Computed values

dimer-reconstructed Si(100)-(2×1) surface with each dimer atom capped by one H, etch step (*Ge)(*Si)(*SiH)SiF + HF(g) → (*Ge)(*Si)SiF2 + *SiH2 (HF breaking the Si-Si dimer bond; Ge in place of one of the site's Si neighbours), surface area of 1.18 nm² per cell
functional: r²SCAN+rVV10
zero-point correction to the activation barrier (from the adsorbed state): -0.10 eV
zero-point correction to the transition-state energy (relative to the separated reactants): -0.03 eV
zero-point correction to the adsorption energy before reaction: 0.07 eV
zero-point correction to the reaction energy (from the separated reactants to the product): 0.03 eV

gas-phase reaction ReBr → Re + Br
functional: a collision-limit estimate on ωB97M(2)//PBE0-D3(BJ)
remark: not checked against measurements; a ground state's spin is unsure
log10 of an upper bound on the high-pressure rate constant in s⁻¹ (200 °C): -13.0
log10 of an upper bound on the high-pressure rate constant in s⁻¹ (300 °C): -8.2
log10 of an upper bound on the high-pressure rate constant in s⁻¹ (400 °C): -4.9

amorphous HfO2 with 6.7 OH per nm², reaction [C2H5O]* + MoCl5 → Cl* + [C2H5O]MoCl4 at a full inhibitor layer of ethanol (bound by EtOH + OH* → C2H5O* + H2O; 5.9 per nm²), 1.19 nm² cell, gas at 10 Pa
functional: transition-state theory on rev-vdW-DF2//r²SCAN+rVV10
remark: not checked against measurements; an unconfirmed saddle; one patch of a glass that a learned potential made; with estimated vibrations
log10 of the net rate per site in s⁻¹, ignoring competing reactions (250 °C): -8.4
log10 of the net rate per site in s⁻¹, ignoring competing reactions (400 °C): -7.0
log10 of the net rate per site in s⁻¹, ignoring competing reactions (550 °C): -6.0

an O vacancy holding one H in amorphous InGaZnO4 of low density (5.53 g/cm³)
functional: HSE06
remark: a learned potential made the glass; not checked against measurements
standard deviation over sites of the lowest single-hop barrier (charge +1, H moves among the metals): 0.84 eV
standard deviation over sites of the lowest single-hop barrier (charge +1, from H on metal to a hydroxyl): 0.23 eV